crystal; space group; case; method; remark; result
Ga₃NPSb; P3m1; -; PET-MAD-S 1.6 (machine-learned potential); -; lowest optical phonon at the zone centre (negative if imaginary) 49.19 cm⁻¹
Sc4Se5S; Pm; -; r²SCAN; -; lowest optical phonon at the zone centre (negative if imaginary) 64.48 cm⁻¹
RuTaN₂; P321; -; PET-OMAD-S (machine-learned potential); -; lowest optical phonon at the zone centre (negative if imaginary) -101.3 cm⁻¹
Ga3AlN2P2; Cmm2; -; r²SCAN; -; lowest optical phonon at the zone centre (negative if imaginary) 129.1 cm⁻¹
LiBSe₂; I4̄2d; -; SOGGA11; -; "lowest optical phonon at the zone centre (negative if imaginary) 77.45 cm⁻¹; mean electronic relative permittivity 6.845; long-wavelength refractive index (mean over directions) 2.616; birefringence (extraordinary less ordinary index) 0.025"
In₆Sb₃Te₂Se; C2/m; -; MACE-MPA-0 (machine-learned potential); -; lowest optical phonon at the zone centre (negative if imaginary) -25.70 cm⁻¹
ordered Hf₀.₅Ti₀.₅GeO₄; Cmmm; -; PBEsol; -; lowest optical phonon at the zone centre (negative if imaginary) 97.03 cm⁻¹
TeO₂; Fdd2; sheared by +1.5% between the [100] and [010] axes; PBEsol; doubtful: it relaxed to a cell whose proportions differ from the given one's by over 8%; lowest optical phonon at the zone centre (negative if imaginary) 139.3 cm⁻¹
PbSe2; I4/mcm; -; optB88-vdW; -; lowest optical phonon at the zone centre (negative if imaginary) -30.40 cm⁻¹
β1-AlCu₃; Fm3̄m; biaxially strained by +2% in the (111) plane; PET-OMat-S (machine-learned potential); -; lowest optical phonon at the zone centre (negative if imaginary) 136.1 cm⁻¹
TlLaNa₂I₆; R3; -; PET-OMAD-S (machine-learned potential); -; lowest optical phonon at the zone centre (negative if imaginary) 17.94 cm⁻¹
Al₄AgZnAu₄Sr₂; C2/m; under 0.5 GPa; PET-MAD-S 1.6 (machine-learned potential); -; lowest optical phonon at the zone centre (negative if imaginary) 38.68 cm⁻¹